According to PBEsol, GaBiN2 (#166) has a volume of 13 Å3/atom.